Calculated properties

compound; symmetry; system; method; result
orthorhombic CrZrSi4C6; Pmm2; -; MACE-MPA-0 (machine-learned potential); "VRH shear modulus G 76.03 GPa; VRH Young's modulus 201.4 GPa; ν_VRH 0.325; vL (polycrystal) 8.542 km s⁻¹; polycrystalline transverse sound velocity 4.354 km s⁻¹; ΘD (elastic) 647.2 K"
rhombohedral ordered Cd0.25Hg0.75S; R3m; -; PET-MAD-S 1.6+D3(BJ) (machine-learned potential); "VRH shear modulus G 10.94 GPa; VRH Young's modulus 30.89 GPa; second-order elastic constant C11 78.49 GPa; second-order elastic constant C12 51.30 GPa; second-order elastic constant C13 45.32 GPa; second-order elastic constant C33 82.19 GPa"
tetragonal intermetallic FeCoIn; I4mm; -; MACE-MPA-0 (machine-learned potential); "VRH shear modulus G 45.48 GPa; VRH Young's modulus 120.9 GPa; second-order elastic constant C11 141.4 GPa; second-order elastic constant C12 106.8 GPa; second-order elastic constant C13 103.8 GPa; second-order elastic constant C33 151.8 GPa"
orthorhombic intermetallic CoCu5; Cmmm; at 5 GPa; SevenNet-l3i5 (machine-learned potential); "VRH shear modulus G 56.18 GPa; VRH Young's modulus 154.7 GPa; ν_VRH 0.376; vL (polycrystal) 5.558 km s⁻¹; polycrystalline transverse sound velocity 2.474 km s⁻¹; ΘD (elastic) 369.8 K"
MgAu2CoC; P4/mmm; -; SevenNet-l3i5 (machine-learned potential); "VRH shear modulus G 36.28 GPa; VRH Young's modulus 102.6 GPa; second-order elastic constant C11 268.4 GPa; second-order elastic constant C12 135.0 GPa; second-order elastic constant C13 150.2 GPa; second-order elastic constant C33 406.8 GPa"
hexagonal Ni3Zr3Ge2Si; P-62m; -; DFT (PBEsol); "VRH shear modulus G 82.25 GPa; VRH Young's modulus 212.2 GPa; second-order elastic constant C11 245.4 GPa; second-order elastic constant C12 123.3 GPa; second-order elastic constant C13 128.2 GPa; second-order elastic constant C33 270.3 GPa"
orthorhombic PbAl3Zn6Sr3Ge2; Fmm2; -; PET-OMat-S (machine-learned potential); "VRH shear modulus G 27.47 GPa; VRH Young's modulus 69.16 GPa; ν_VRH 0.259; vL (polycrystal) 3.931 km s⁻¹; polycrystalline transverse sound velocity 2.243 km s⁻¹; ΘD (elastic) 264.6 K"
FeNiLi2; P4mm; -; PET-OMat-S (machine-learned potential); "VRH shear modulus G 21.14 GPa; VRH Young's modulus 54.27 GPa; second-order elastic constant C11 105.8 GPa; second-order elastic constant C12 8.89 GPa; second-order elastic constant C13 26.43 GPa; second-order elastic constant C33 52.33 GPa"
SrScNi2Ga2; P-3m1; -; SevenNet-l3i5 (machine-learned potential); "VRH shear modulus G 18.77 GPa; VRH Young's modulus 51.40 GPa; second-order elastic constant C11 107.2 GPa; second-order elastic constant C12 66.08 GPa; second-order elastic constant C13 44.69 GPa; second-order elastic constant C33 79.55 GPa"
tetragonal intermetallic Nb5Fe; P4/mmm; -; PET-OMat-S (machine-learned potential); "VRH shear modulus G 27.75 GPa; VRH Young's modulus 79.26 GPa; second-order elastic constant C11 247.6 GPa; second-order elastic constant C12 156.9 GPa; second-order elastic constant C13 143.7 GPa; second-order elastic constant C33 266.9 GPa"
cubic Ba2GaTaO6 (barium gallium tantalum oxide); Fm-3m; -; DFT (PBEsol); "VRH shear modulus G 90.53 GPa; VRH Young's modulus 230.5 GPa; second-order elastic constant C11 256.9 GPa; second-order elastic constant C12 125.5 GPa; second-order elastic constant C44 112.2 GPa"
rhombohedral Cd6HgS7 (cadmium mercury sulfide); R3m; -; PET-OMAD-S+D3(BJ) (machine-learned potential); "VRH shear modulus G 15.13 GPa; VRH Young's modulus 42.10 GPa; second-order elastic constant C11 90.77 GPa; second-order elastic constant C12 54.45 GPa; second-order elastic constant C13 49.29 GPa; second-order elastic constant C33 95.78 GPa"
VSiP; P4/nmm; on the lattice of TaSiP; SevenNet-l3i5 (machine-learned potential); "VRH shear modulus G 55.51 GPa; VRH Young's modulus 147.8 GPa; second-order elastic constant C11 213.7 GPa; second-order elastic constant C12 150.7 GPa; second-order elastic constant C13 86.86 GPa; second-order elastic constant C33 242.6 GPa"
Ta3TiMn8W4; Pm-3m; -; PET-OMat-S (machine-learned potential); "VRH shear modulus G 102.5 GPa; VRH Young's modulus 269.8 GPa; second-order elastic constant C11 414.3 GPa; second-order elastic constant C12 160.8 GPa; second-order elastic constant C44 88.86 GPa; ν_VRH 0.317"
hexagonal ordered Hg0.5Zn0.5Se; P63mc; -; DFT (PBEsol); "VRH shear modulus G 18.88 GPa; VRH Young's modulus 50.91 GPa; second-order elastic constant C11 77.99 GPa; second-order elastic constant C12 44.72 GPa; second-order elastic constant C13 39.61 GPa; second-order elastic constant C33 102.2 GPa"
tetragonal intermetallic CaSr3Pd; I4mm; on the lattice of BaSr3Pd; PET-MAD-S 1.6 (machine-learned potential); "VRH shear modulus G 8.96 GPa; VRH Young's modulus 22.91 GPa; second-order elastic constant C11 32.87 GPa; second-order elastic constant C12 11.79 GPa; second-order elastic constant C13 10.20 GPa; second-order elastic constant C33 26.23 GPa"
tetragonal intermetallic BaAgPb6; P4/mmm; -; PET-MAD-S 1.6 (machine-learned potential); "VRH shear modulus G 4.05 GPa; VRH Young's modulus 11.73 GPa; second-order elastic constant C11 44.79 GPa; second-order elastic constant C12 38.68 GPa; second-order elastic constant C13 31.49 GPa; second-order elastic constant C33 56.46 GPa"
tetragonal BaYMn4P4 (barium yttrium manganese phosphide); P4/mmm; -; SevenNet-l3i5 (machine-learned potential); "VRH shear modulus G 52.08 GPa; VRH Young's modulus 132.3 GPa; second-order elastic constant C11 186.9 GPa; second-order elastic constant C12 72.49 GPa; second-order elastic constant C13 65.50 GPa; second-order elastic constant C33 111.5 GPa"
orthorhombic YPS; Pnma; -; DFT (PBEsol); "VRH shear modulus G 66.52 GPa; VRH Young's modulus 162.2 GPa; ν_VRH 0.219; vL (polycrystal) 6.444 km s⁻¹; polycrystalline transverse sound velocity 3.864 km s⁻¹; ΘD (elastic) 478.0 K"
LaAlH6; R-3m; -; r2SCAN meta-GGA; "VRH shear modulus G 27.63 GPa; VRH Young's modulus 72.07 GPa; second-order elastic constant C11 153.3 GPa; second-order elastic constant C12 28.81 GPa; second-order elastic constant C13 27.52 GPa; second-order elastic constant C33 93.05 GPa"
monoclinic Cs2Hg2Te3 (cesium mercury telluride); C2/m; -; PET-OMat-S (machine-learned potential); "VRH shear modulus G 4.47 GPa; VRH Young's modulus 11.78 GPa; ν_VRH 0.317; vL (polycrystal) 1.729 km s⁻¹; polycrystalline transverse sound velocity 0.895 km s⁻¹; ΘD (elastic) 84.10 K"
tetragonal intermetallic Li2MgCdBi2; P-4m2; -; MACE-MPA-0+D3(BJ) (machine-learned potential); "VRH shear modulus G 9.20 GPa; VRH Young's modulus 25.34 GPa; second-order elastic constant C11 47.85 GPa; second-order elastic constant C12 27.55 GPa; second-order elastic constant C13 28.58 GPa; second-order elastic constant C33 44.85 GPa"
trigonal intermetallic TaMoW2Co8; P3m1; -; DFT (PBEsol); "VRH shear modulus G 142.4 GPa; VRH Young's modulus 369.3 GPa; second-order elastic constant C11 530.0 GPa; second-order elastic constant C12 201.1 GPa; second-order elastic constant C13 182.7 GPa; second-order elastic constant C33 529.6 GPa"
trigonal B3NP2; P3m1; -; PET-OMat-S (machine-learned potential); "VRH shear modulus G 145.5 GPa; VRH Young's modulus 346.4 GPa; second-order elastic constant C11 348.4 GPa; second-order elastic constant C12 110.7 GPa; second-order elastic constant C13 68.25 GPa; second-order elastic constant C33 497.6 GPa"